1. trigonal ordered Hf₀.₅Ti₀.₅I₃ (P3̄1m, #162): PBEsol+DMFT highest long-lived on-site d-electron moment in the paramagnetic (PM) phase 1.706 Bohr magnetons, largest instantaneous d-shell magnetic moment 2.018 Bohr magnetons
2. tetragonal Ti₂Au (I4/mmm, #139): PBEsol ΔEf -0.37 eV atom⁻¹